DFT results

Cd<sub>6</sub>SnZn<sub>3</sub>S<sub>2</sub>Te<sub>8</sub> (P1, no. 1) / r2SCAN / formation energy per atom -0.52 eV per atom
Mn<sub>2</sub>RuBi<sub>3</sub>O<sub>9</sub> (C2/m, no. 12) / r2SCAN / volume 12.4 Å3/atom
CuNiLa<sub>2</sub>Si<sub>4</sub> (Amm2, no. 38) / PBEsol / volume 17.8 Å3/atom
Ag<sub>2</sub>Ba<sub>3</sub>Sb<sub>4</sub> (C2/m, no. 12) / HISS+SOC / calculated bandgap 0.00 eV
Co<sub>6</sub>Mn<sub>5</sub>Si (Immm, no. 71) / MACE-MPA-0 (machine-learned potential) / volume 11.6 Å3/atom
MnCoCl3I (P1) / PET-OMat-S (machine-learned potential) (remark: not the ground state; without LO-TO splitting) / top zone-centre optical mode 284 cm-1
PbAg<sub>2</sub>BaSSe<sub>3</sub> (Cm, no. 8) / SCAN / calculated bandgap 0.00 eV
Zn<sub>2</sub>BeSeTe<sub>2</sub> (P3m1, no. 156) / PBEsol+U / calculated bandgap 0.90 eV
Ni<sub>2</sub>ZrSi<sub>2</sub> (I4/mmm, no. 139) / r²SCAN+SOC / DOS within ~0.2 eV of E<sub>F</sub> 0.549 states/eV per atom
Fe2PtAl3 (P4/mmm), +1% uniaxial strain along [100] / PBEsol / volume 12.3 Å3/atom
PdF2-type nickelous fluoride (Pa-3, no. 205) / BEEF-vdW / formation energy per atom -1.78 eV per atom; vs expt.: NiF2 (P42/mnm): formation enthalpy -651.4 kJ/mol, or -2.25 eV/atom (298 K)
Hg<sub>7</sub>Se<sub>5</sub>Te<sub>2</sub> (R3m, no. 160), ε<sub>biax</sub> = +0.75% in the (0001) plane / HSE06 / calculated bandgap 0.00 eV
AlIn<sub>5</sub>N<sub>3</sub>P<sub>3</sub> (P3m1, no. 156) / PET-OMAD-S (machine-learned potential) / polycrystalline shear modulus in the Voigt-Reuss-Hill approximation 36.19 GPa / polycrystalline Young's modulus (Hill) 95.77 GPa / C<sub>11</sub> 137.8 GPa / C<sub>12</sub> 63.89 GPa / C<sub>13</sub> 59.75 GPa / C<sub>33</sub> 173.1 GPa
V<sub>5</sub>S<sub>4</sub> (I4/m, no. 87), ε<sub>biax</sub> = +2.4% in the (100) plane / MACE-MPA-0 (machine-learned potential) / energy relative to the unstrained structure 8.468 meV atom⁻¹ / average in-plane stress (σ<sub>xx</sub> + σ<sub>yy</sub>)/2 (tensile > 0) 3.845 GPa
dibismuth triselenide (P-3m1, no. 164) / PBEsol+D3(BJ) / C<sub>33</sub> 76.50 GPa / C<sub>44</sub> 19.35 GPa / ν<sub>VRH</sub> 0.326
diantimony tritelluride (P-3m1, no. 164), under uniaxial strain of +3% in the [1-100] direction / PBEsol+D3 / calculated bandgap 0.15 eV; vs expt.: Sb2Te3 (phase not stated): band gap 0.3 eV (approximate value, p-type)